Simulation summary

With PBEsol, we obtain for Ga<sub>2</sub>AgTa (P4/mmm, no. 123) an elastic-constant Debye temperature T<sub>D</sub> of 302.1 K.
Calculations on Cu2NiSn3 (Cmmm) with PBEsol yield an elastic-constant Debye temperature T<sub>D</sub> of 264.4 K.